In2AlGaS4 (P1), on the lattice of In2AlGaSe4 | WC | computed minimum direct band gap: 1.414 eV
ScLaZnIn (F-43m) | PBEsol | elastic Debye temperature θD: 248.6 K
HfZr₂Se₃S₃ (P1) | SCAN+rVV10 (remark: doubtful) | electron effective mass: 0.61 m₀
MgAu₂SnSSe₃ (Cm) | r2SCAN | mean atomic volume: 26.0 Å³ per atom
GaAlB₂P₄ (Amm2), -3% biaxial strain in the (001) plane | revM06 | computed bandgap: 2.22 eV
MgThBr₆ (C2/m) | HSE06+D3(BJ) | electron effective mass: 0.86 m₀
MgHg₂Se₂Te (Imm2) | vdW-DF-C09 (remark: doubtful: it includes the strain energy of another functional's geometry) | E_form: -0.47 eV atom⁻¹
SnSi₄Ge₂C (Cm) | r2SCAN | average distance from Si to the nearest atom: 2.166 Å | average distance from Ge to the nearest atom: 2.191 Å